{"compound": "HgₓPd₁₋ₓSe (x = 0.733)", "space_group": "F4̄3m", "system": "random substitutional alloy", "method": "r2SCAN+rVV10", "remark": "The cell didn't keep the structure that is given, since its atoms moved up to 1.4 Å from their sites and it was strained by 11%, so its values are those of a distorted form", "mean Hg–Se bond distance in the given structure [Å]": 2.72, "mean Pd–Se bond distance in the given structure [Å]": 2.51}
{"compound": "GaₓMo₁₋ₓN (x = 0.625)", "space_group": "P6₃mc", "system": "random substitutional alloy", "method": "r²SCAN", "remark": "The cell didn't keep the structure that is given, since its atoms lie 0.29 Å (rms) from their sites, so its values are those of a distorted form", "mean Ga–N bond distance in the given structure [Å]": 1.97, "mean Mo–N bond distance in the given structure [Å]": 2.08}
{"compound": "(LaₓBi₁₋ₓ)₂Sn₂O₇ (x = 0.9)", "space_group": "Fd3̄m", "system": "random substitutional alloy", "method": "r²SCAN", "remark": "The cell didn't keep the structure that is given, since the atoms of one kind of site moved 0.08 Å together, so its values are those of a distorted form", "mean La–O bond distance in the given structure [Å]": 2.55, "mean Bi–O bond distance in the given structure [Å]": 2.58}
{"compound": "Ti₁₋ₓReₓ (x = 0.5)", "space_group": "P6₃/mmc", "system": "random substitutional alloy", "method": "r²SCAN", "remark": "The cell didn't keep the structure that is given, since the atoms of one kind of site moved 0.41 Å together, its atoms lie 0.37 Å (rms) from their sites and it was strained by 11%, so its values are those of a distorted form", "average Ti–Ti bond length [Å]": 2.89, "mean Ti–Re bond distance in the given structure [Å]": 2.82, "average Re–Re bond length [Å]": 2.84}
{"compound": "ZrₓPo₁₋ₓO₂ (x = 0.257)", "space_group": "Fm3̄m", "system": "random substitutional alloy", "method": "r²SCAN", "remark": "The cell didn't keep the structure that is given, since its atoms moved up to 0.9 Å from their sites, so its values are those of a distorted form", "mean Zr–O bond distance in the given structure [Å]": 2.31, "mean Po–O bond distance in the given structure [Å]": 2.45}
{"compound": "Ag₃As₀.₇₅P₀.₂₅O₄", "space_group": "P4̄3n", "system": "random substitutional alloy", "method": "r²SCAN", "remark": "The cell didn't keep the structure that is given, since the atoms of one kind of site moved 0.27 Å together, so its values are those of a distorted form", "mean As–O bond distance in the given structure [Å]": 1.70, "mean P–O bond distance in the given structure [Å]": 1.55}
{"compound": "VₓTi₁₋ₓO₂ (x = 0.625)", "space_group": "Pmma", "system": "random substitutional alloy", "method": "r2SCAN+U", "remark": "The cell didn't keep the structure that is given, since the atoms of one kind of site moved 0.15 Å together, so its values are those of a distorted form", "mean V–O bond distance in the given structure [Å]": 1.94, "mean Ti–O bond distance in the given structure [Å]": 1.96}
{"compound": "CdₓSn₁₋ₓS (x = 0.75)", "space_group": "P6₃mc", "system": "random substitutional alloy", "method": "r2SCAN+rVV10", "remark": "The cell didn't keep the structure that is given, since its atoms moved up to 2.0 Å from their sites and it was strained by 5%, so its values are those of a distorted form", "mean Cd–S bond distance in the given structure [Å]": 2.55, "mean Sn–S bond distance in the given structure [Å]": 2.80}
{"compound": "Mg₂.₈₃₃Sn₀.₁₆₇N₂", "space_group": "Ia3̄", "system": "random substitutional alloy", "method": "r²SCAN", "remark": "The cell didn't keep the structure that is given, since the atoms of one kind of site moved 0.27 Å together, so its values are those of a distorted form", "mean Mg–N bond distance in the given structure [Å]": 2.15, "mean Sn–N bond distance in the given structure [Å]": 2.32}
{"compound": "(VₓTi₁₋ₓ)₂O₃ (x = 0.25)", "space_group": "C2/c", "system": "random substitutional alloy", "method": "r2SCAN+U", "remark": "The cell didn't keep the structure that is given, since the atoms of one kind of site moved 0.10 Å together, so its values are those of a distorted form", "mean V–O bond distance in the given structure [Å]": 2.11, "mean Ti–O bond distance in the given structure [Å]": 2.05}
{"compound": "(BiₓB₁₋ₓ)₂Te₃ (x = 0.9335)", "space_group": "R3̄m", "system": "random substitutional alloy", "method": "r2SCAN+rVV10", "remark": "The cell didn't keep the structure that is given, since its atoms moved up to 1.2 Å from their sites, so its values are those of a distorted form", "mean Bi–Te bond distance in the given structure [Å]": 3.16, "mean B–Te bond distance in the given structure [Å]": 3.21}
{"compound": "(CuₓP₁₋ₓ)₂O (x = 0.875)", "space_group": "Pn3̄m", "system": "random substitutional alloy", "method": "r²SCAN", "remark": "The cell didn't keep the structure that is given, since its atoms moved up to 1.4 Å from their sites, so its values are those of a distorted form", "mean Cu–O bond distance in the given structure [Å]": 1.91, "mean P–O bond distance in the given structure [Å]": 2.03}